First-principles data

indium gallium oxide (amorphous, 2 In per 1 Ga), In atom (bonded to 5 O at 2.08 to 2.27 Å), defect-free, quenched sample 3 | HSE06 on r²SCAN geometries (remark: such values missed their lab check, which had only other elements; a learned potential made the glass) | quadrupole coupling C_Q of ¹¹⁵In: 354 MHz
amorphous In-Ga-Zn oxide (In:Ga:Zn = 2:1:3), In atom (bonded to 6 O; 3.20 Å from the defect) at interstitial H (charge +1; as a hydroxyl; nearest metals In at 2.5 Å, In at 2.6 Å, Ga at 2.6 Å, Zn at 2.7 Å and In at 2.7 Å) | DFT-r2SCAN (remark: such values missed their lab check, which had only other elements; a learned potential made the glass) | quadrupole coupling C_Q of ¹¹⁵In: -337 MHz | field-gradient asymmetry η: 0.78
indium gallium oxide (amorphous, 1 In per 2 Ga), In atom (with a share of the trapped electrons; neighbours O at 2.12, 2.14 and 2.16 Å; nearest metal Ga at 2.74 Å; 1.78 Å from the defect) at an O vacancy (charge 0; the missing O was bonded to 2 In and 1 Ga; nearest metals In at 1.8 Å, Ga at 1.8 Å, In at 2.5 Å, Ga at 3.6 Å and Ga at 3.6 Å) | DFT-r2SCAN (remark: such values missed their lab check, which had only other elements; a learned potential made the glass) | quadrupole coupling C_Q of ¹¹⁵In: -267 MHz | field-gradient asymmetry η: 0.54
indium zinc oxide (amorphous, 1 In per 2 Zn), In atom (bonded to 5 O; 2.88 Å from the defect) at interstitial H (charge -1; as a hydroxyl; nearest metals Zn at 2.5 Å, Zn at 2.5 Å, In at 2.7 Å, In at 2.9 Å and Zn at 3.0 Å) | LAK on r²SCAN geometries (remark: such values missed their lab check, which had only other elements; a learned potential made the glass; it may ionize in a larger cell; metals trap two of the electrons, and in HSE06 such forms are almost never as stable as charge +1; includes a lasting rearrangement of the glass) | quadrupole coupling C_Q of ¹¹⁵In: 110 MHz
a-InGaZnO4 (cooling rate 270 K/ps), In atom (bonded to 5 O; 2.80 Å from the defect) at an O vacancy with one H 3.6 Å away (charge -1; as H on metal; the missing O was bonded to 2 In and 1 Ga; the metals nearest to the vacant site are Zn at 1.5 Å, In at 1.9 Å, Zn at 2.1 Å, Zn at 2.6 Å and Ga at 3.0 Å) | LAK on r²SCAN geometries (remark: such values missed their lab check, which had only other elements; a learned potential made the glass; metals trap two of the electrons, and in HSE06 such forms are almost never as stable as charge +1; includes a lasting rearrangement of the glass) | quadrupole coupling C_Q of ¹¹⁵In: 185 MHz
amorphous indium gallium zinc oxide with an atomic ratio of In:Ga:Zn = 2:1:2, In atom (with a share of the trapped electrons; neighbours O at 2.17, 2.20 and 2.42 Å; nearest metal Ga at 3.08 Å; 2.93 Å from the defect) at interstitial H (charge -1; as a hydroxyl; nearest metals In at 2.6 Å, In at 2.6 Å, Zn at 2.8 Å, In at 2.9 Å and Zn at 3.1 Å) | DFT-r2SCAN (remark: such values missed their lab check, which had only other elements; a learned potential made the glass; it may ionize in a larger cell; metals trap two of the electrons, and in HSE06 such forms are almost never as stable as charge +1) | quadrupole coupling C_Q of ¹¹⁵In: -297 MHz | field-gradient asymmetry η: 0.70
amorphous In-Zn oxide (In:Zn = 5:1), In atom (bonded to 6 O at 2.11 to 2.29 Å), defect-free, quenched sample 6 | DFT-r2SCAN (remark: such values missed their lab check, which had only other elements; a learned potential made the glass) | quadrupole coupling C_Q of ¹¹⁵In: -191 MHz | field-gradient asymmetry η: 0.30
amorphous indium gallium zinc oxide with an atomic ratio of In:Ga:Zn = 1:2:1, In atom (bonded to 6 O at 2.18 to 2.28 Å), defect-free, quenched sample 6 | DFT-r2SCAN (remark: such values missed their lab check, which had only other elements; a learned potential made the glass) | quadrupole coupling C_Q of ¹¹⁵In: 150 MHz | field-gradient asymmetry η: 0.70
non-crystalline In2O3, In atom (bonded to 5 O at 2.03 to 2.32 Å), defect-free, quenched sample 7 | DFT-r2SCAN (remark: such values missed their lab check, which had only other elements; a learned potential made the glass) | quadrupole coupling C_Q of ¹¹⁵In: -247 MHz | field-gradient asymmetry η: 0.55
amorphous indium gallium zinc oxide with an atomic ratio of In:Ga:Zn = 3:1:1, In atom (bonded to 4 O at 2.01 to 2.08 Å), defect-free, quenched sample 5 | DFT-r2SCAN (remark: such values missed their lab check, which had only other elements; a learned potential made the glass) | quadrupole coupling C_Q of ¹¹⁵In: 255 MHz | field-gradient asymmetry η: 0.49
amorphous indium gallium zinc oxide with an atomic ratio of In:Ga:Zn = 3:2:1, In atom (bonded to 4 O; to 5 O without the defect; 3.29 Å from the defect) at interstitial H (charge -1; as H on metal; nearest metals Zn at 1.7 Å, In at 2.0 Å, Ga at 3.0 Å, In at 3.3 Å and Zn at 3.4 Å) | LAK on r²SCAN geometries (remark: such values missed their lab check, which had only other elements; a learned potential made the glass; usually not the lowest form at this charge; includes a lasting rearrangement of the glass) | quadrupole coupling C_Q of ¹¹⁵In: 296 MHz
amorphous indium gallium zinc oxide with an atomic ratio of In:Ga:Zn = 10:1:1, In atom (bonded to 5 O at 2.03 to 2.32 Å), defect-free, quenched sample 5 | HSE06 on r²SCAN geometries (remark: such values missed their lab check, which had only other elements; a learned potential made the glass) | quadrupole coupling C_Q of ¹¹⁵In: 332 MHz
amorphous indium gallium zinc oxide with an atomic ratio of In:Ga:Zn = 1:4:1, In atom (bonded to 6 O; 3.57 Å from the defect) at an O vacancy holding one H (charge +1; as H on metal; the missing O was bonded to 1 In and 2 Ga; nearest metals Ga at 2.0 Å, In at 2.1 Å, Ga at 2.2 Å, Ga at 3.1 Å and In at 3.6 Å) | HSE06 on r²SCAN geometries (remark: such values missed their lab check, which had only other elements; a learned potential made the glass) | quadrupole coupling C_Q of ¹¹⁵In: 140 MHz
amorphous indium gallium zinc oxide with an atomic ratio of In:Ga:Zn = 5:1:3, In atom (bonded to 5 O; 3.62 Å from the defect) at an O vacancy holding one H (charge +1; as H on metal; the missing O was bonded to 2 In and 2 Zn; nearest metals Zn at 1.9 Å, Zn at 2.0 Å, In at 2.2 Å, In at 2.4 Å and Ga at 3.3 Å) | LAK on r²SCAN geometries (remark: such values missed their lab check, which had only other elements; a learned potential made the glass) | quadrupole coupling C_Q of ¹¹⁵In: 243 MHz
indium gallium oxide (amorphous, 1 In per 1 Ga), In atom (bonded to 7 O; 3.31 Å from the defect) at an O vacancy (charge +2; the missing O was bonded to 2 In and 1 Ga; nearest metals In at 1.9 Å, In at 2.3 Å, Ga at 2.6 Å, Ga at 3.1 Å and In at 3.2 Å) | HSE06 on r²SCAN geometries (remark: such values missed their lab check, which had only other elements; a learned potential made the glass) | quadrupole coupling C_Q of ¹¹⁵In: -106 MHz
indium zinc oxide (amorphous, 1 In per 3 Zn), In atom (bonded to 6 O; 2.74 Å from the defect) at interstitial H (charge +1; as a hydroxyl; nearest metals Zn at 2.3 Å, Zn at 2.4 Å, In at 2.7 Å, Zn at 2.9 Å and Zn at 3.2 Å) | HSE06 on r²SCAN geometries (remark: such values missed their lab check, which had only other elements; a learned potential made the glass; includes a lasting rearrangement of the glass) | quadrupole coupling C_Q of ¹¹⁵In: 269 MHz
indium zinc oxide (amorphous, 2 In per 1 Zn), In atom (bonded to 6 O; 3.85 Å from the defect) at interstitial H (charge -1; as a hydroxyl; nearest metals In at 2.4 Å, In at 2.6 Å, Zn at 2.7 Å, Zn at 2.7 Å and In at 2.8 Å) | LAK on r²SCAN geometries (remark: such values missed their lab check, which had only other elements; a learned potential made the glass; it may ionize in a larger cell; metals trap two of the electrons, and in HSE06 such forms are almost never as stable as charge +1) | quadrupole coupling C_Q of ¹¹⁵In: -177 MHz
amorphous In-Zn oxide (In:Zn = 1:5), In atom (with a share of the trapped electrons; neighbours O at 2.08, 2.16 and 2.24 Å; nearest metal Zn at 2.68 Å; 1.25 Å from the defect) at an O vacancy (charge 0; the missing O was bonded to 2 In and 2 Zn; nearest metals In at 1.2 Å, Zn at 2.0 Å, In at 2.5 Å, Zn at 2.7 Å and Zn at 3.6 Å) | DFT-r2SCAN (remark: such values missed their lab check, which had only other elements; a learned potential made the glass) | quadrupole coupling C_Q of ¹¹⁵In: 262 MHz | field-gradient asymmetry η: 0.84
indium zinc oxide (amorphous, 1 In per 1 Zn), In atom (bonded to 6 O at 2.11 to 2.31 Å) (the lower in coupling of 2 such), defect-free, quenched sample 5 | DFT-r2SCAN (remark: such values missed their lab check, which had only other elements; a learned potential made the glass; the sign means little, as η is near 1) | quadrupole coupling C_Q of ¹¹⁵In: -99 MHz | field-gradient asymmetry η: 0.94
amorphous indium gallium zinc oxide with an atomic ratio of In:Ga:Zn = 2:3:1, In atom (bonded to 6 O; 3.70 Å from the defect) at an O vacancy with one H 6.0 Å away (charge -1; as H on metal; the missing O was bonded to 1 In and 2 Ga; the metals nearest to the vacant site are In at 2.0 Å, Zn at 2.3 Å, Ga at 2.5 Å, Ga at 3.0 Å and In at 3.1 Å) | DFT-r2SCAN (remark: such values missed their lab check, which had only other elements; a learned potential made the glass; it may ionize in a larger cell; metals trap two of the electrons, and in HSE06 such forms are almost never as stable as charge +1) | quadrupole coupling C_Q of ¹¹⁵In: 153 MHz | field-gradient asymmetry η: 0.44
amorphous indium gallium zinc oxide with an atomic ratio of In:Ga:Zn = 3:1:2, In atom (bonded to 7 O; 2.46 Å from the defect) at an O vacancy holding two H (charge +2; as one H on metal and a hydroxyl; the missing O was bonded to 1 In and 2 Zn; nearest metals Zn at 1.9 Å, Zn at 2.0 Å, In at 2.1 Å, In at 3.3 Å and Ga at 3.4 Å) | HSE06 on r²SCAN geometries (remark: such values missed their lab check, which had only other elements; a learned potential made the glass) | quadrupole coupling C_Q of ¹¹⁵In: -101 MHz
indium gallium oxide (amorphous, 3 In per 1 Ga), In atom (bonded to 6 O; 3.59 Å from the defect) at an O vacancy (charge +2; the missing O was bonded to 3 In; nearest metals In at 2.5 Å, In at 2.6 Å, In at 2.9 Å, Ga at 3.1 Å and In at 3.2 Å) | HSE06 on r²SCAN geometries (remark: such values missed their lab check, which had only other elements; a learned potential made the glass; includes a lasting rearrangement of the glass) | quadrupole coupling C_Q of ¹¹⁵In: -145 MHz
amorphous indium gallium zinc oxide with an atomic ratio of In:Ga:Zn = 4:1:1, In atom (bonded to 6 O; 2.35 Å from the defect) at interstitial H (charge +1; as a hydroxyl; nearest metals In at 2.4 Å, In at 2.6 Å, In at 2.7 Å, Ga at 2.8 Å and Ga at 2.8 Å) | DFT-r2SCAN (remark: such values missed their lab check, which had only other elements; a learned potential made the glass; includes a lasting rearrangement of the glass) | quadrupole coupling C_Q of ¹¹⁵In: -205 MHz | field-gradient asymmetry η: 0.22